Calculated properties

MgScW3N6 (space group P-31m) was studied in r²SCAN, where its energy of formation equals -1.07 eV/atom.
CdBiO$_{2}$Br (space group P2$_{1}$/m) was studied in r2SCAN+rVV10, where its hole mass in the heaviest direction equals 4.18 mₑ, its holes' distance to the next band at their edge equals 0.71 eV, its electrons' least distance to the next band, among the states near their edge equals 0.98 eV and its holes' least distance to the next band, among the states near their edge equals 0.44 eV.
Within r²SCAN, TlCsF$_{2}$ (space group P2$_{1}$/m) is found to have a volume of 24.9 Å³/atom.
Within PBE (216 sites), NV⁻ in diamond with side Ge+Ge+Ge at (−2, +2, +2)% strain is found to have a zero-field splitting D of 2802 MHz and a dipolar coupling b of ¹³C at C1 of 22.9 MHz.